Simulation summary

According to DFT-LDA, zinc-blende HgS has a polycrystalline longitudinal sound velocity of 3.357 km/s, a vt (polycrystal) of 1.425 km/s and an elastic Debye temperature θD of 164.7 K. When HgS (cinnabar, P3121) is measured, the longitudinal speed of sound is 2.4 km/s and the transverse speed of sound is 1.27 km/s. When HgS (phase not stated) is measured, the Debye temperature is 152 K (calorimetric, extrapolated to 0 K).
At the MACE-MPA-0 (machine-learned potential) level, cubic LaBi (Fm3̄m) shows a polycrystalline longitudinal sound velocity of 3.413 km/s, a vt (polycrystal) of 2.009 km/s and an elastic Debye temperature θD of 198.6 K. As measured, LaBi (Fm-3m) has a Debye temperature of 179 K (NaCl type, calorimetric, extrapolated to 0 K).
At the PET-OMAD-S (machine-learned potential) level, cubic RuGa (Pm3̄m) (on the lattice of RuSi) shows a polycrystalline longitudinal sound velocity of 6.389 km/s, a vt (polycrystal) of 3.251 km/s and an elastic Debye temperature θD of 469.8 K.
According to DFT (PBEsol), 3C-SiC (F4̄3m) has a polycrystalline longitudinal sound velocity of 12.11 km/s, a vt (polycrystal) of 7.608 km/s and an elastic Debye temperature θD of 1143 K. In experiments on it, the longitudinal speed of sound is 11.2 km/s (cubic) and the Debye temperature is 1200 K (3C). In experiments on SiC (phase not stated), the transverse speed of sound is 7485 m/s, or 7.485 km/s (ceramic).